TlF3 (Pnma), (031) surface, ending in 0.5 F (out of 2 F) over half a plane of F, 0.5 F (out of 2 F), half a plane of Tl, half a plane of Tl, 1.5 F (out of 2 F), half a plane of F, F, 1.5 F (out of 2 F) and Tl, from the bulk band edges | r2SCAN | ionization potential (IP): 10.45 eV
Ag2GaBO4 (I-4, #82), V_O | DD-RSH-CAM (remark: further charges may be stable) | (0/+2) charge transition level above the VBM: 2.21 eV | (0/+2) charge transition level below the CBM: 1.00 eV
SrPd2Al5(1 0 0) (Immm, #71), terminated by SrPd2Al5 over SrPd2Al5 | r2SCAN | mean tensile surface stress (τ_11 + τ_22)/2: 1.1 N/m
Ba2P7Br(1 0 0) (P21/m, #11), terminated by Ba over Br | r2SCAN+rVV10 | mean tensile surface stress (τ_11 + τ_22)/2: -0.1 N/m
Y3PtIn3Sn2 (P-62m, #189), V_Y^×, Y-rich | r2SCAN | E_form: 2.01 eV
Sr3CaIr2O9(1 0 0) (P21/c, #14), terminated by a half-occupied layer of Ca over O and Sr | r2SCAN | local magnetic moment of the topmost Ir atoms: 0.76 μ_B
beta-ThCl4, O_Cl, in the growth that favours it most | r2SCAN+rVV10 with HSE06 band edges | defect formation energy at the valence band maximum (q = +1): 1.31 eV | defect formation energy at the valence band maximum (q = 0): 2.41 eV | defect formation energy at the valence band maximum (q = -1): 3.26 eV
Ca3Cu4Al2(2 0 -1) (C2/m, #12), terminated by a half-occupied layer of Ca over Ca and Cu | r2SCAN | surface formation energy: 0.83 J m⁻²
rhombohedral Al4C3(01-15), terminated by Al over Al and C, from the bulk band edges | r2SCAN | electron affinity: 2.19 eV
Ba2AlSn2 (C2/m), neutral Sn vacancy, site 4i at 0.35 0 0.36, Sn-rich | r2SCAN | formation energy of the unrelaxed defect: 1.65 eV
La2CrN4 (Pnma, #62) | r2SCAN | convex hull distance ΔE_hull: 0.0 meV/atom | E_coh per atom: 5.71 eV atom⁻¹ | mass density: 6.28 g cm⁻³
GeIrSe (P21, #4), O_Se, site 2a at 0.34 0.26 0.94 | r2SCAN with HSE06 band edges | (−1/0) charge transition level above the VBM: 1.18 eV | (−1/0) charge transition level below the CBM: 0.17 eV | (−2/−1) charge transition level above the VBM: 1.20 eV | (−2/−1) charge transition level below the CBM: 0.15 eV